Calculated properties

[PET-MAD-S 1.6 (machine-learned potential)] orthorhombic ScSn2Ge [Cmcm] (remark: doubtful: the cell and its end members may not have kept one structure): ΔH_mix relative to ScGe3 (P63/mmc) and ScSn3 (P63/mmc) = -70.99 meV/atom
[LDA] orthorhombic ScSnGe2 [Cmcm] (remark: doubtful: it includes the strain energy of another functional's geometry): ΔH_mix relative to ScGe3 (P63/mmc) and ScSn3 (P63/mmc) = 15.96 meV/atom
[PET-MAD-S 1.6 (machine-learned potential)] orthorhombic Sc2Sn5Ge [Amm2] (remark: doubtful: the cell and its end members may not have kept one structure): ΔH_mix relative to ScGe3 (P63/mmc) and ScSn3 (P63/mmc) = -47.14 meV/atom